Crystal & Space group & Method & E_form [eV atom⁻¹] \\
\hline
double perovskite La2ZnPtO6 & - & DFT (r2SCAN) & -2.46 \\
Sr2Mg2SiSn & P21/m, monoclinic & hybrid DFT (HSE06) & -0.52 \\